DFT results

At the r2SCAN level, C$_{2}$Ca in I4/mmm, No. 139 shows a cohesive energy per atom of 5.91 eV atom⁻¹.